formula; space group; system; method; calculated band-gap energy [eV]
intermetallic Mg₃Ga₂Al; Ibam, orthorhombic; -; rev-vdW-DF2; 0.00
Ca₅As₄P₄; C2/m, monoclinic; (0 1 0) surface plane, 6.0 Å thin film; HSE; 1.72